At the rev-vdW-DF2 level, adsorbed N(CH3)2 on Al/Ni-terminated NiAl(110) shows a shortest N-Al distance (adsorbate N, surface Al) of 2.06 Å, an intramolecular C–H bond length of the adsorbed species of 1.10 Å and an intramolecular C–N bond length of the adsorbed species of 1.48 Å.
At the r2SCAN+rVV10 level, amorphous Al2O3 bearing 7.2 OH per nm², with adsorbed NF3 (molecularly adsorbed at 0.90 per nm²) (remark: one small patch, and a learned potential made the glass; the surface is metastable, as it has a lower form) shows a shortest adsorbate–surface N–Al distance of 2.42 Å and a largest change in F-N bond length on adsorption of -0.019 Å.
At the rev-vdW-DF2 level, SiN adsorbed on Al-terminated θ-CuAl2(001) shows a shortest N-Al distance (adsorbate N, surface Al) of 1.88 Å, a shortest N-Cu distance (adsorbate N, surface Cu) of 2.15 Å, a shortest Si-Al distance (adsorbate Si, surface Al) of 2.47 Å, a shortest Si-Cu distance (adsorbate Si, surface Cu) of 2.50 Å and an intramolecular N–Si bond length of the adsorbed species of 1.78 Å.
According to rev-vdW-DF2, adsorbed N(CH3)3 on Al/Co-terminated CoAl(110) has a shortest N-Al distance (adsorbate N, surface Al) of 2.24 Å and an intramolecular C–N bond length of the adsorbed species of 1.48 Å.